{"compound": "Rb2H2SeO2Cl4", "space_group": "Cmc21", "system": "neutral H vacancy (site 1 of 2), 44-atom cell", "method": "PBEsol", "net spin moment of the cell [μB]": 1, "largest spin moment on one atom [μB]": 0.298}
{"compound": "BaCaZnBi2", "space_group": "Cmc21", "method": "PBEsol", "energy of formation [eV per atom]": -0.7}
{"compound": "Pt-Au-Cu compound Pt4AuCu", "space_group": "P4/mmm", "system": "neutral Cu vacancy, 24-atom cell", "method": "r2SCAN", "density of states within about 0.4 eV of the Fermi level [states/eV per atom]": 1.080}
{"compound": "thallium tin trichloride (TlSnCl3)", "space_group": "P-1", "system": "Ga substitutional on Sn, 1 in 6", "method": "DD-PBE0", "calculated gap between filled and empty levels [eV]": 1.958, "net spin moment of the cell [μB]": 1, "largest spin moment on one atom [μB]": 0.398}
{"compound": "Ta4NbFe", "space_group": "C2/m", "method": "r2SCAN", "bulk modulus [GPa]": 189}
{"compound": "V-Au-Cu compound VAu7Cu8", "space_group": "Fmmm", "system": "close pair", "method": "LDA", "remark": "doubtful: it includes the strain energy of another functional's geometry", "interaction energy of the pair (negative for attraction) [eV]": -0.177}
{"compound": "strontium magnesium bismuth phosphide (Sr4Mg2Bi3P)", "space_group": "Cm", "method": "r2SCAN", "volume [Å³ per atom]": 34}
{"compound": "manganese cobalt germanide (MnCo2Ge)", "space_group": "Fm-3m", "system": "Ta substitutional on Ge, 25% Ta", "method": "PBEsol+DMFT", "largest lasting moment of a d shell in the paramagnet [μB]": 3.546, "largest instantaneous moment of a d shell [μB]": 3.690}
{"compound": "Sr-Mg-In compound Sr2Mg5In3", "space_group": "P-4m2", "system": "neutral Sr self-interstitial, 30-atom cell", "method": "HSE06", "density of states within about 0.4 eV of the Fermi level [states/eV per atom]": 0.354}
{"compound": "Hf-Pt-Bi compound Hf2Pt9Bi", "space_group": "P4/mmm", "system": "neutral Pt vacancy (site 1 of 4), 24-atom cell, from the pure elements", "method": "SevenNet-l3i5 (machine-learned potential)", "defect formation energy [eV]": 0.3}
{"compound": "Mn-W-Ir compound MnWIr6", "space_group": "P-6m2", "method": "HSEsol", "remark": "not the ground state", "density of states within about 0.4 eV of the Fermi level [states/eV per atom]": 0.483, "spin polarisation near the Fermi level [%]": 30.75, "largest spin moment on one atom [μB]": 3.949, "energy of mixing from WIr3 and MnIr3 in the P63/mmc structure [meV/atom]": -36.93}
{"compound": "Fe-Co-Ni compound FeCo2Ni4", "space_group": "R3m", "method": "EAM (force field)", "volume [Å³ per atom]": 11}
{"compound": "In3Se2S2", "space_group": "C2/m", "system": "(010) face, 7.7 Å film", "method": "r2SCAN", "electron affinity [eV]": 3.8}
{"compound": "copper molybdate (CuMoO4)", "space_group": "Cmcm", "system": "(110) face, 9.6 Å film", "method": "r2SCAN+rVV10", "remark": "doubtful: differences from other cells or methods may come from unequal k-meshes, smearings or other settings", "largest spin moment on one atom [μB]": 0.364}
{"compound": "Ti-Bi compound TiBi", "space_group": "P213", "method": "LDA", "remark": "doubtful: it includes the strain energy of another functional's geometry", "energy of formation [eV per atom]": -0.2}
{"compound": "La-Ti-Ir-Ga compound LaTiIr2Ga", "space_group": "I-4m2", "system": "(100) face, 4.1 Å film", "method": "optB88-vdW", "density of states within about 0.2 eV of the Fermi level [states/eV per atom]": 1.003}
{"compound": "Cs2UI4Br2", "space_group": "I4/mmm", "method": "rMS-RPBEl", "largest spin moment on one atom [μB]": 2.087}
{"compound": "zirconium nickel germanide (ZrNiGe)", "space_group": "Pnma", "system": "(001) face, 14.6 Å film", "method": "r2SCAN", "density of states within about 0.2 eV of the Fermi level [states/eV per atom]": 0.503}
{"compound": "Ba-Au compound BaAu12", "space_group": "C2/m", "system": "In substitutional on Au (site 2 of 3), 1 in 24", "method": "r2SCAN", "substitution energy [eV]": -0.4}
{"compound": "Ba-Sr-In-Ga compound Ba4SrInGa5", "space_group": "P-6m2", "system": "Al substitutional on Ga (3-fold site), 1 in 20", "method": "r2SCAN", "substitution energy [eV]": 0.4}
{"compound": "ordered Hg0.8Zn0.2S", "space_group": "I-4m2", "system": "(100) face, 8.1 Å film", "method": "HSE12", "ionization potential [eV]": 6.3}
{"compound": "scandium cobalt silicide (Sc2CoSi2)", "space_group": "C2/m", "system": "(010) face, 3.9 Å film", "method": "r2SCAN", "work function [eV]": 3.8}
{"compound": "NbTi2Si2C5", "space_group": "P3m1", "system": "Sb substitutional on Si (site 1 of 2), 1 in 8", "method": "r2SCAN", "lattice constant a [Å]": 3.256, "lattice constant c [Å]": 13.62, "mean distance from the doped site to its 4 nearest neighbours [Å]": 2.112, "change in volume per atom [%]": 2.232}
{"compound": "Pt-Pd-Ag compound PtPd6Ag", "space_group": "Fm-3m", "system": "Fe substitutional on Pd, 1 in 24", "method": "OFR2", "remark": "doubtful", "density of states within about 0.4 eV of the Fermi level [states/eV per atom]": 1.226, "net spin moment of the cell [μB]": 8.457}